- o-HfO₂ in Pca2₁, Va(O)-Va(O) pair, charge -1, spin 1/2, on the O site with 4 Hf at a mean 2.18 Å and the O site with 4 Hf at a mean 2.18 Å, about C1 symmetry, nucleus: Hf with 6 O at 2.03 to 2.20 Å, 3.32 Å from the atom with the most spin: PBEsol on HSE06 geometries (remark: this charge is never the stable one; the electron may be partly the host's own) Voronoi spin population of the atom 0.036 electrons
- Si, Au(Si)-Hᵢ pair, charge +1, spin 1/2, about C1 symmetry, nucleus: Si with 4 Si at 2.35 to 2.36 Å, 3.78 Å from the atom with the most spin: DD-PBE0 on HSE06 geometries Voronoi spin population of the atom 0.029 electrons
- zinc-blende SiGe in F-43m, interstitial B, an ordered alloy, charge 0, spin 1/2, about Cs symmetry, nucleus: Si with 1 B at 1.96 Å and 3 Ge at 2.38 to 2.47 Å, 2.92 Å from the atom with the most spin: HSE (remark: this charge is never the stable one) Voronoi spin population of the atom 0.019 electrons, s-orbital spin population in the atom's PAW sphere 0.006 electrons, local p-channel spin population (PAW-sphere projection) -0.001 electrons, d contribution to the site's PAW-sphere spin magnetisation 0.004 electrons
- alpha-quartz SiO₂, Al(Si), charge 0, spin 1/2, about C1 symmetry, nucleus: Si with 4 O at 1.60 to 1.62 Å, 3.56 Å from the atom with the most spin: r2SCAN on HSE06 geometries (remark: HSE06, which gave the structure, may spread the hole too far) Voronoi spin population of the atom -0.001 electrons
- beta-Si₃N₄, Cᵢ, charge -1, spin 1/2, about Cs symmetry, nucleus: Si with 3 N at 1.72 to 1.74 Å and 1 C at 1.85 Å, 2.52 Å from the atom with the most spin, mean of 2 alike: DD-PBE0 on HSE06 geometries Voronoi spin population of the atom 0.030 electrons
- HfSiO4 in I41/amd, interstitial H next to interstitial H, charge -1, spin 1/2, about C2 symmetry, nucleus: Hf with 8 O at 2.11 to 2.31 Å, 3.1 Å from the atom with the most spin, mean of 2 alike: PBEsol on HSE06 geometries (remark: this charge is never the stable one) Voronoi spin population of the atom 0.004 electrons
- 4H-SiC in P63mc, interstitial Co, 4H polytype, charge 0, spin 1/2, about Cs symmetry, nucleus: Si with 4 C at 1.86 to 1.98 Å and 1 Co at 2.24 Å, 2.24 Å from the atom with the most spin: PBEsol on HSE06 geometries (remark: this charge is never the stable one) Voronoi spin population of the atom 0.004 electrons
- sinoite (Si₂N₂O), Va(N), charge -2, spin 1/2, about C1 symmetry, nucleus: Si with 1 O at 1.68 Å, 2 N at 1.78 to 1.82 Å and 1 Si at 2.36 Å, 2.36 Å from the atom with the most spin: r2SCAN on HSE06 geometries Voronoi spin population of the atom 0.136 electrons